Ba3Lu2O5Cl2 (I4/mmm) was studied in r²SCAN, where its volume equals 20 Å³ per atom. Ca7Sb3ON (I4mm, tetragonal) was studied in r2SCAN+rVV10, where its volume equals 24 Å³ per atom. Rb2CoO3 (C2/m) was studied in r2SCAN+U, where its volume equals 19 Å³ per atom. H2SiO (P-1, triclinic) was studied in r2SCAN+D4, where its volume equals 12 Å³ per atom. RbFeF5 (Cm, monoclinic) was studied in r2SCAN+U, where its volume equals 18 Å³ per atom. Ba2SnTcO6 (P4/mmm, tetragonal) was studied in r²SCAN, where its volume equals 14 Å³ per atom. NaGdTiGeO6 (P-1) was studied in r2SCAN+U, where its volume equals 11 Å³ per atom. KFeF5 (C2/c, monoclinic) was studied in r2SCAN+U, where its volume equals 15 Å³ per atom. Hf2GeO6 (P-1, triclinic) was studied in r²SCAN, where its volume equals 11 Å³ per atom. Cu3Ni2Au2O8 (P-1) was studied in r2SCAN+U, where its volume equals 13 Å³ per atom. Within r2SCAN+D4, C4O2N4S2 (C2/m) is found to have a volume of 14 Å³ per atom. KBi2 (P63/mmc) was studied in r²SCAN, where its volume equals 36 Å³ per atom.